Calculated properties

formula  case  theory  surface energy σ [J/m^2]
beta-N4Sn3  (0001)-oriented surface, 6.9 Å film  PBEsol  1.65